Zn<sub>2</sub>(SO<sub>3</sub>)(SO<sub>4</sub>) in P-1, No. 2; r2SCAN; ΔH<sub>f</sub>: -1.4 eV per atom
Na<sub>3</sub>Al(SO<sub>4</sub>)<sub>3</sub> in R-3, No. 148; r2SCAN shifted to the HSE06 gap; n(E ⊥ c) at 589 nm: 1.56; index of refraction along c at a wavelength of 589 nm: 1.55